DFT results

## Ba2Sr2Cu (P4/mmm, No. 123)
DFT (LDA) results
formation energy: 0.04 eV per atom

## Ag2Sb2O7 (C2/m, No. 12)
N12 results
remark: doubtful: it relaxed to a cell whose proportions differ from the given one's by over 8%
D(E) averaged from about 0.4 eV below to about 0.4 eV above EF: 0.342 states/eV per atom